Calculated properties

formula, symmetry, theory, bulk modulus [GPa]
orthorhombic Ni3Rh2, "Immm, orthorhombic", PBEsol, 220
GaSnTe, C2/m, r2SCAN+D3(BJ), 27
tetragonal GaIn2Te3, "I4/mmm, tetragonal", MACE-MPA-0 (machine-learned potential), 40
orthorhombic WCo2Si2, "Fmmm, orthorhombic", r²SCAN, 246